DFT results

Crystal	Symmetry	System	Method	Remark	Result
monoclinic ZrO2	P21/c	Ti on Zr's site next to Y on Zr's site, charge 0, spin 1/2, about C1 symmetry, nucleus: Zr with 7 O at 2.01 to 2.35 Å, 2.19 Å from the atom with the most spin	r2SCAN on HSE06 geometries	a lower, rearranged state exists	quadrupole interaction constant eQV_zz/h for zirconium-91 -36.7 MHz; integrated spin magnetization in the atom's Voronoi volume -0.014 electrons
InAlP2	P-4m2	Sb on Al's site	DD-RSH-CAM	-	E_ZPL (electron capture, initial charge +2) 1.33 eV; relaxation energy for electron capture in charge state +2 0.30 eV; average phonon energy for electron capture in charge state +2 38 meV; Huang–Rhys factor S (lower bound, electron capture, q = +2) 7.9; classical barrier height Eb for radiationless electron capture at defect charge +2 0.87 eV; PL peak position for radiative electron capture by the +2 charge state 1.03 eV
amorphous indium gallium zinc oxide with an atomic ratio of In:Ga:Zn = 1:3:2	-	O atom (bonded to 3 Ga and 1 Zn at 1.94 to 2.09 Å), non-defective cell, melt-quench realization 6	r²SCAN	such values missed their lab check; a learned potential made the glass; the sign means little, as η is near 1	¹⁷O quadrupole coupling constant (C_Q) -2.53 MHz; asymmetry ηQ of the quadrupole coupling tensor 0.90
monoclinic gallia	-	O–H defect pair (Oᵢ–Hᵢ), spin-polarized, total moment 1 μB at charge state 0 and 0 μB at charge state -1, not the lowest-energy structure but a metastable one at charge state 0	HISS	one charge is never the lowest (negative U); such values missed their lab check	Eem for electron capture at q = 0 (vertical, if radiative) 0.50 eV; E_opt (vertical), electron photoionization to the conduction band from charge -1 4.90 eV
α-aluminium oxide	-	interstitial Ir (Irᵢ), q = -2, S = 1/2, approximately C1 symmetry	r2SCAN on HSE06 geometries	a lower, rearranged state exists	total spin population on the Al atoms 0.04 electrons; total spin population on the Ir atoms 0.64 electrons; total spin population on the O atoms 0.32 electrons
wurtzite GaN	P63mc	As on N's site next to Mn on Ga's site, charge 0, spin 2, about C3v symmetry, nucleus: As with 3 Ga at 2.30 Å and 1 Mn at 2.31 Å, part of the defect, 2.31 Å from the atom with the most spin	HSE	the isotropic part lacks core polarization; in a test radical the isotropic part was over 25% off the all-electron value	isotropic hyperfine coupling to arsenic-75 -58.3 MHz; b(⁷⁵As) (anisotropic hf term, A∥ = a + 2b) -21.0 MHz
amorphous indium gallium zinc oxide with an atomic ratio of In:Ga:Zn = 2:1:3	-	O atom (bonded to 1 In, 1 Ga and 1 Zn; 3.43 Å from the defect) at interstitial H (charge +1; as a hydroxyl; nearest metals In at 2.5 Å, In at 2.7 Å, In at 2.8 Å, Zn at 2.9 Å and Zn at 3.1 Å)	r²SCAN	not checked against measurements; a learned potential made the glass; without the cell's charged background, about 0.2 eV higher per unit of positive charge; with the core hole its sign may differ	initial-state contribution to the O 1s binding energy shift from the average over O atoms in the defect-free film 0.03 eV; O 1s binding energy shift in the initial-state approximation, relative to the same atom without the defect 0.02 eV
gas-phase oxidative-addition TS for PtCl₂(CO)₂ + HBr → PtHBrCl₂(CO)₂	-	on the singlet potential energy surface	ωB97X-D3(BJ)	-	distance between the Br and H atoms of the bond being broken 1.78 Å; Br-H Mayer bond order (breaking bond) 0.47; length of the forming Pt–Br bond 2.62 Å; Mayer bond order of the forming Pt-Br bond 0.47; length of the forming Pt–H bond 1.66 Å; Mayer bond order of the forming Pt-H bond 0.50
decomposition C₂H₅* → CH₃* + CH₂* on θ-CuAl₂(101) with Al/Cu termination	-	-	r2SCAN+rVV10//rev-vdW-DF2	the same calculation in rev-vdW-DF2 missed its lab check	barrier height from the adsorbed reactant to the transition state 2.06 eV
cadmium(II) telluride	-	Ge dopant on a Cd site (Ge_Cd), lowest formation energy configuration for each q	DD-r2SCAN	not checked against measurements	(1+/2+) CTL above the VBM 0.59 eV; rate of change with pressure of ET − EV for the (+2/+1) level -9 meV/GPa; pressure coefficient of EC − ε(+2/+1) 93 meV/GPa
aluminium nitride	-	Ge–Be defect pair (Ge_Al–Be_Al), charge +1, spin 1/2, about C1 symmetry, nucleus: Ge with 4 N at 1.87 to 1.88 Å, part of the defect, 3.75 Å from the atom with the most spin	PBEsol on HSE06 geometries	-	integrated spin magnetization in the atom's Voronoi volume 0.000 electrons
bond-breaking step CH₃CH₂OH* → CH₃CHOH* + hydrogen adatom on rhodium (111) with a preadsorbed PF₃ density of 3.0 nm⁻²	-	simulation cell of 1.01 nm² in the surface plane	optB88-vdW//rev-vdW-DF2	the same calculation in rev-vdW-DF2 missed its lab check on clean surfaces' barriers	barrier height from the adsorbed reactant to the transition state 0.74 eV; reverse barrier height, Eb,rev, from products at infinite separation on the surface 0.81 eV; change in apparent activation energy relative to the clean surface, both measured from the gas phase -0.20 eV
an adlayer of acac on Al-terminated Ni2Al3(10-11)	-	1.21 nm² cell, acac: acetylacetonate	RPBE//rev-vdW-DF2	not checked against measurements; a forced packing, past saturation	integral formation energy per adsorbate at 4.1 nm⁻² coverage, vs. CH₄(g), H₂O(g) and H₂(g) 5.89 eV
OH⁻-mediated Si–O bond scission in the SiO₂ model cluster SiF₃-OSiH₃ in water	-	+1 explicit H2O, [etchant] = 1 M, associative route	B3LYP-D4/C-PCM	this method missed its lab check; with so few waters the barrier may be far off	increase in Gibbs energy at 25 °C across the pair of points setting the barrier in ωB97M-V 85.1 kJ mol⁻¹
wurtzite cadmium(II) selenide	-	Sc dopant on a Cd site (Sc_Cd)	DD-RSH-CAM + a hydrogenic model with r2SCAN's band mass	spin-orbit coupling matters here, and is left out; less sure for a partly filled d or f shell; this method missed its lab check	(0/1+) CTL above the VBM 2.09 eV; (0/1+) CTL below the CBM 0.02 eV
amorphous In-Zn oxide (In:Zn = 1:2)	-	O atom (neighbours Zn at 1.95 Å (which has 4 O), In at 2.08 Å (4 O), In at 2.19 Å (5 O), Zn at 2.29 Å (5 O); 2.65 Å from the defect) at an O vacancy holding one H (charge -1; as H on metal; the missing O was bonded to 3 In and 2 Zn; nearest metals In at 1.8 Å, Zn at 2.1 Å, In at 2.3 Å, In at 2.8 Å and Zn at 2.9 Å)	HSE06 ΔSCF on r2SCAN geometries	not checked against measurements; a learned potential made the glass; it may ionize in a larger cell; metals trap two of the electrons, and in HSE06 such forms are almost never as stable as charge +1; without the cell's charged background, about 0.2 eV higher per unit of positive charge	O 1s core-level binding energy shift relative to the O average in the defect-free film 0.49 eV